Simulation summary

- V2N (P-31m), Na on V's site, rich limits set by the pure elements or spontaneous vacancies, ignoring other compounds: optB86b-vdW on r2SCAN geometries (remark: not checked against measurements) defect formation energy of dissolved Na, V-rich chemical potentials, bulk Na reference 3.48 eV, defect formation energy of dissolved Na, N-rich chemical potentials, bulk Na reference 1.83 eV
- substrate-free ultrathin film of anatase-type TiO2 (parent space group I41/amd, (110) orientation, 12 cation layers), adsorbate density 3 H2O/25 Å² on each face: one-shot HSE06 on r2SCAN+rVV10 orbitals and geometries (remark: not checked against measurements; some molecules are loosely bound and turn easily; sensitive to the arrangement of H) ionization potential change ΔI compared with the bare slab (bulk valence band top to vacuum level, both faces averaged) -1.14 eV
- Nb-site Re in amorphous NbN, unweighted average over sites: PBEsol on r2SCAN geometries (remark: not checked against measurements; a learned potential made the glass; sites were chosen for an easy hop of the host's atom) E_bind to an adjacent Nb vacancy (> 0 for attraction) -0.06 eV, migration barrier into a neighboring Nb vacancy 1.51 eV, excess activation energy of vacancy-mediated hopping over Nb's own (hop barrier difference less vacancy binding) 0.03 eV
- reactant complex (RC) for HfCl4 + (CH3)2NNH2 → Hf(CH3N(CH3)NH)Cl3 + HCl (protolysis, gas phase), multiplicity = 1: ωB97X-D3(BJ) d(H–Cl) for the bond formed by the reaction 2.82 Å, Mayer bond order of the new H–Cl bond made by the reaction 0.00
- Mg_4/SiO2(101) (α-cristobalite, 2.4 OSiMe3 nm⁻², 2.4 OH nm⁻²), most stable configuration found, no reaction with the surface: r2SCAN+rVV10 (remark: this method missed its lab check; an atom lies within the surface; includes the cost of raising sunken adatoms to the surface) Eb/n relative to isolated adatoms (positive = attractive) 0.35 eV
- c-Si, complex of substitutional In and interstitial Cr, charge +1, spin 2, about Cs symmetry, nucleus: Si with 4 Si at 2.32 to 2.42 Å and 1 Cr at 2.52 Å, 2.52 Å from the atom with the most spin, mean of 2 alike: hybrid DFT (HSE06) local spin population from Voronoi analysis 0.060 electrons, PAW-sphere s spin population of the atom -0.003 electrons, p-orbital spin population in the atom's PAW sphere 0.007 electrons, Nd↑ − Nd↓ in the atom's PAW sphere 0.007 electrons
- CoSi2(001)/Pca2_1-Hf0.5Zr0.5O2(001)/CoSi2(001) junction in short circuit with Si termination of both electrodes, thickness 12 cation planes, ordered alloy, CoSi2 (fluorite structure) strained to the film, abrupt single-domain model, P relative to cubic fluorite: TASK on r2SCAN+rVV10 geometries (remark: not checked against measurements; the electrode is strained by up to 5.1%) internal electric field along the film normal (positive along the polarization) 0.2 MV/cm
- zinc-blende InP (F-43m), C on P's site next to Sn on In's site, in its lowest form at each charge: DD-r2SCAN relaxation volume ΔV_rel of the 0 charge state -22.9 Å³, dE_f/dε for biaxial strain in the (001) plane, tension positive, q = 0 92 meV/%, strain sensitivity of the defect formation energy under [110] uniaxial tensile stress, signed minimum over orientations (q = 0) 43 meV/%, highest slope of formation energy vs. tensile strain among defect orientations, uniaxial stress along [110], charge 0 48 meV/%
- rhombohedral BaTiO3, Sr-on-Ti substitution: DFT (r2SCAN) nearest-neighbor Sr-O distance (charge state 0) 2.28 Å, off-center displacement of Sr (charge state 0) 0.30 Å
- zinc-blende Si0.5Ge0.5, complex of a P-on-Si substitution and a Si vacancy, chemically ordered alloy, total spin moment of 1 μ_B in the 0 charge state and 2 μ_B in the -1 charge state: hybrid DFT (HSE06) (remark: the spin is unsure; the same atoms are lower as another defect) generalized coordinate change ΔQ, charge states 0/-1 3.88 amu^½ Å, maximum displacement of any atom between the q = 0 and q = -1 geometries 0.23 Å
- interstitial O in amorphous In-Zn oxide (In:Zn = 5:1), at a site where it rests at charge 0 as a peroxide ion, with O bonded to Zn at 2.02 Å, Zn at 2.04 Å, In at 2.26 Å, and O bonded to In at 2.14 Å, In at 2.15 Å: DFT (r2SCAN) (remark: a learned potential made the glass; not checked against measurements, and a related check on crystals missed; a single hole may be bound too weakly; one site in one model; includes a lasting rearrangement of the glass; in a larger cell the conduction band may take its electrons) trap depth Ec − Et (-2/-1) -0.02 eV, trap level Et − Ev (-2/-1) 0.89 eV
- amorphous InGaZnO4 cooled from the melt at 270 K/ps, O atom (bonded to 2 In and 2 Zn; 3.71 Å from the defect) at an O vacancy with one H 3.0 Å away (charge -1; as H on metal; the missing O was bonded to 1 In, 1 Ga and 1 Zn; the metals nearest to the vacant site are Zn at 1.6 Å, In at 2.0 Å, Ga at 2.5 Å, Zn at 3.1 Å and Zn at 3.5 Å): LAK on r2SCAN geometries (remark: such values missed their lab check; a learned potential made the glass; it may ionize in a larger cell; metals trap two of the electrons, and in HSE06 such forms are almost never as stable as charge +1; includes a lasting rearrangement of the glass) C_Q(¹⁷O) -2.45 MHz
- In2O3 (Ia-3) doped on In sites at an atomic ratio Pb/(Pb + In) = 6.25% (1.9×10²¹ cm⁻³), neutral dopant in a periodic supercell, site coordinated by 6 O, undoped r2SCAN lattice parameters, site symmetry 2, without SOC: LAK on r2SCAN geometries (remark: not checked against measurements; another form is close in energy, and other methods may prefer it; its carriers are neither clearly free nor bound; the conduction band edge is ill-defined) ΔE on doping (lowest sublevel of the split CB edge, majority spin) -0.592 eV, spectral weight of the lowest level arising from conduction-band-edge splitting in the majority-spin channel 79 %, shift ΔE of the second-lowest CBM-derived majority-spin level upon doping 1.453 eV, majority-spin spectral weight of the second-lowest split conduction-band-edge level 19 %
- wurtzite GaN with Ca on 16.7% of the cation sites and Zr on 16.7% of the cation sites, (0001) film at -2% biaxial strain, one quasi-random Ga32Ca8Zr8N48 cell, single domain: DFT (r2SCAN) (remark: the same calculation in r2SCAN+rVV10 missed its lab check) d33,eff of a clamped film along the film normal 3.27 pm/V
- amorphous Ga-Zn oxide (Ga:Zn = 2:1), O atom (bonded to 2 Ga and 1 Zn; 2.82 Å from the defect) at interstitial H (charge -1; as a hydroxyl; nearest metals Ga at 2.5 Å, Ga at 2.5 Å, Ga at 2.6 Å, Ga at 3.0 Å and Ga at 3.1 Å): HSE06 on r2SCAN geometries (remark: such values missed their lab check; a learned potential made the glass; metals trap two of the electrons; includes a lasting rearrangement of the glass; the sign means little, as η is near 1) C_Q(¹⁷O) -5.50 MHz
- HfSiO4 (I41/amd), complex of a Ti-on-Hf substitution and interstitial H, charge 0, spin 1/2, about C1 symmetry, nucleus: O with 1 Si at 1.62 Å, 1 Hf at 2.11 Å and 1 Ti at 2.17 Å, 2.17 Å from the atom with the most spin: hybrid DFT (HSE06) isotropic hyperfine interaction with the oxygen-17 nucleus 2.35 MHz, anisotropic ¹⁷O hyperfine coupling constant b (A∥ = a + 2b) -0.70 MHz, local spin population from Voronoi analysis 0.000 electrons, p-orbital spin population in the atom's PAW sphere -0.004 electrons
- Au (Fm-3m), dissolved Li: PBEsol on r2SCAN geometries (remark: the same calculation in r2SCAN missed its lab check on differences between solutes) activation energy for vacancy-mediated diffusion at equilibrium, referenced to the most stable site 1.39 eV
- α-PbO2-type TiO2 with 3 V for Ti and 1 Li for Ti in 16 formula units, lowest arrangement found, stress-free, space group P1: HSE06 on r2SCAN+rVV10 geometries (remark: not checked against measurements; the α-PbO2-type cell's phonons weren't tested) computed energy gap 3.59 eV
- SiBrCH3* → CH3* + SiBr* on Si-terminated Mo5Si3(110): rev-vdW-DF2 (remark: not checked against measurements) reaction energy relative to isolated adsorbed species, without coadsorbate interactions 0.29 eV
- heterobilayer of antiparallel GaSe-type InS stacked on SnSe2 in the AbC BaaB configuration, stacking listed bottom to top, anions in uppercase, layers strained to a common in-plane lattice constant: rev-vdW-DF2 (remark: not checked against measurements; sensitive to the choice of valence shells) energy relative to AbC AccA stacking 3.21 meV per unit cell, van der Waals gap (distance between facing atomic planes) 2.987 Å
- In-site-doped InSb (F-43m) with 9.0×10²⁰ C atoms per cm³ (6.25% of that sublattice), periodic dopant array, charge state q = 0, cell fixed to the undoped r2SCAN+rVV10 lattice, no SOC: LAK on r2SCAN geometries (remark: not checked against measurements; its carriers are neither clearly free nor bound; the conduction band edge is ill-defined) ΔE on doping (lowest sublevel of the split CB edge, majority spin) -0.882 eV, spectral weight of the lowest level arising from conduction-band-edge splitting in the majority-spin channel 55 %, shift ΔE of the second-lowest CBM-derived majority-spin level upon doping 0.893 eV, majority-spin spectral weight of the second-lowest split conduction-band-edge level 40 %
- reaction 1/3 [CuCl]3(g) + 1/4 (CH3)2NNH2(g) → Cu(s) + 1/4 CH2NH(g) + 1/4 HCN(g) + HCl(g): ωB97M(2) with measured sublimation enthalpies (remark: the same calculation in ωB97M-V missed its lab check) ΔrH(298 K) 0.50 eV
- clean (0001) surface of cobalt, Cl atom (bonded to 3 Co of the surface; one of 2 alike) of reacted AlMeCl2 (split into CH3Al (on Co) and 2 × Cl (on Co)), coverage 1.19 × 10¹⁴ cm⁻²: r2SCAN+rVV10 (remark: other products may be lower) closest Cl–Co contact distance to the surface 2.33 Å, largest Cl(adsorbate)–Co(surface) bond distance 2.34 Å, z − z(top heavy atom of the adsorbate-free surface) 1.9 Å
- clean InN(10-10), reaction N2H4(g) → N2H3* + H* (dissociative adsorption; N2H3 goes to the In atom and H to the N atom) at two bonded surface atoms (bare In and bare N), 1.61 nm² cell: rev-vdW-DF2//r2SCAN+rVV10 (remark: r2SCAN+rVV10 missed its lab check on barriers) transition-state energy relative to the adsorbed state 0.70 eV, ETS − E(separated reactants) -1.05 eV, reverse barrier 1.50 eV